DFT results

## FeCoAl₂ (#225)
MACE-MPA-0 (machine-learned potential) results
E_f: -0.47 eV per atom